| Crystal | Space group | System | Method | Result |
|---|---|---|---|---|
| PdCaF6 | Fm-3m | +3% biaxial strain in the (111) plane, other dimensions held | DFT-HSE06 | calculated E_g (direct) 4.210 eV |
| In2P2S2TeSe5 | P1 | - | PET-OMAD-S+D3(BJ) (machine-learned potential) | cell volume per atom 25 Å³ per atom |
| Ca3LaCd4Si4 | C2/m | - | DFT-r2SCAN | La–neighbour distance averaged over the 12 closest atoms 3.320 angstrom; Ca–neighbour distance averaged over the 12 closest atoms 3.302 angstrom |
| NiGeSb | R-3m | - | PBEsol+DMFT | largest local d moment surviving at long times in the paramagnet 0.000 μB; largest instantaneous d-shell magnetic moment 0.970 μB; quasiparticle mass renormalisation 1.071 |